DFT results

DFT-LDA run on Y₃Sb₂Te (P-3m1, no. 164) finished: N(E) within ~0.2 eV of EF = 0.285 states/eV per atom
r2SCAN meta-GGA run on SrCa₃Cu₄ (P3m1, no. 156), -1% strain applied along the [1-100] axis finished: N(E) within ~0.2 eV of EF = 0.522 states/eV per atom, strain energy = 0.522 meV per atom, applied uniaxial stress (σ > 0 for tension) = -0.541 GPa
HSE06 hybrid DFT run on Ni₄Ga₃Ge (R3, no. 146) finished: N(E) within ~0.2 eV of EF = 0.179 states/eV per atom
r2SCAN meta-GGA run on TaAlSi (P3₁12, no. 151) finished: N(E) within ~0.2 eV of EF = 0.389 states/eV per atom
r2SCAN meta-GGA run on NbNi₂ (Fd-3m, no. 227), +1.6% (001) biaxial strain, out-of-plane dimension fixed finished: N(E) within ~0.2 eV of EF = 1.698 states/eV per atom, strain energy = 9.105 meV per atom, ⟨σ∥⟩ (tension positive) = 7.363 GPa
vdW-DF-C09 run on Ca₂Au₄Zn₃Ga (P-4m2, no. 115), -4.5% [110] uniaxial strain, lateral dimensions fixed (remark: doubtful) finished: N(E) within ~0.2 eV of EF = 0.397 states/eV per atom
LDA (VWN) run on TaV₂Ge₂ (P4/mbm, no. 127) finished: N(E) within ~0.2 eV of EF = 0.883 states/eV per atom
LAK run on SrGa2 (P6/mmm), +4.5% uniaxial strain along [1-100] finished: N(E) within ~0.2 eV of EF = 0.449 states/eV per atom, mean Fermi velocity ⟨vF⟩ = 5.402 10⁵ m/s, applied uniaxial stress (σ > 0 for tension) = 4.410 GPa
LAK run on TlPtBiO₆ (P312, no. 149), biaxially strained by +1.6% in the (10-10) plane finished: N(E) within ~0.2 eV of EF = 0.153 states/eV per atom
PBEsol+SOC run on UCuP₂ (I4/mmm, no. 139), biaxially strained by +4.5% in the (001) plane (remark: doubtful) finished: N(E) within ~0.2 eV of EF = 1.423 states/eV per atom, maximum spin magnetic moment on a single atom = 0.655 μ_B, max. abs. orbital moment on a single atom = 0.967 μ_B
GFN1-xTB (tight binding) run on Pt₂S₃ (R-3m, no. 166), pressure: 1.5 GPa finished: N(E) within ~0.2 eV of EF = 0.266 states/eV per atom
HSE06 hybrid DFT run on AuPd₄Sb (R-3m, no. 166) finished: N(E) within ~0.2 eV of EF = 0.277 states/eV per atom
GGA-PBEsol run on Co₃Ni₂Cu (P3m1, no. 156) finished: N(E) within ~0.2 eV of EF = 0.970 states/eV per atom, spin polarisation in the vicinity of the Fermi level = -66.17 %, maximum spin magnetic moment on a single atom = 1.668 μ_B
HSE06 hybrid DFT run on Y2WMoSi2C (Cm), +2% uniaxial strain along [001] finished: N(E) within ~0.2 eV of EF = 0.150 states/eV per atom
optB88-vdW run on WGe₂ (I4/mmm, no. 139), biaxially strained by +2.4% in the (001) plane finished: N(E) within ~0.2 eV of EF = 0.328 states/eV per atom, mean Fermi velocity ⟨vF⟩ = 4.008 10⁵ m/s, strain energy = 19.00 meV per atom, ⟨σ∥⟩ (tension positive) = 7.557 GPa
HSE06 hybrid DFT run on Sn2BAs (Cmcm) finished: N(E) within ~0.2 eV of EF = 0.386 states/eV per atom